cyclo[CCHCHCHCH] ligand loss from Ir(cyclo[CCHCHCHCH])(C2H4)2* to give Ir(C2H4)2* and cyclo[CCHCHCHCH]* on Al/Ir-terminated IrAl(110); harmonic transition-state theory on r2SCAN+rVV10//rev-vdW-DF2 (remark: the same calculation in rev-vdW-DF2 missed its lab check on barriers); log10(k_f/s⁻¹) at 200 °C: 2.7; log10(k_f/s⁻¹) at 300 °C: 4.7; log10(k_f/s⁻¹) at 400 °C: 6.1; common logarithm of the rate constant of the back reaction in s⁻¹ per site, at 300 °C and unit coverages: 8.1
dissociation of adsorbed CH2NH into adsorbed CH2N and H on Ru(10-11); harmonic transition-state theory on r2SCAN+rVV10//rev-vdW-DF2 (remark: the same calculation in rev-vdW-DF2 missed its lab check on barriers); log10(k_f/s⁻¹) at 200 °C: 2.9; log10(k_f/s⁻¹) at 300 °C: 4.8; log10(k_f/s⁻¹) at 400 °C: 6.1; common logarithm of the rate constant of the back reaction in s⁻¹ per site, at 300 °C and unit coverages: 0.9; log10 of the reactive sticking probability at 300 °C: 0.0
the reaction MoO2Cl* → MoO2* + Cl* on Si-terminated hexagonal MoSi2(10-11); harmonic transition-state theory on RPBE//rev-vdW-DF2; log10(k_f/s⁻¹) at 200 °C: 4.6; log10(k_f/s⁻¹) at 300 °C: 6.0; log10(k_f/s⁻¹) at 400 °C: 6.9; common logarithm of the rate constant of the back reaction in s⁻¹ per site, at 300 °C and unit coverages: 7.8
CH3C(O)2CHC(CH3)O(ad) → acac(ad) + O(ad) on rhodium (211), acac: acetylacetonate; harmonic transition-state theory on rev-vdW-DF2 (remark: this method missed its lab check on barriers); log10(k_f/s⁻¹) at 200 °C: 9.3; log10(k_f/s⁻¹) at 300 °C: 10.0; log10(k_f/s⁻¹) at 400 °C: 10.4; common logarithm of the rate constant of the back reaction in s⁻¹ per site, at 300 °C and unit coverages: 0.8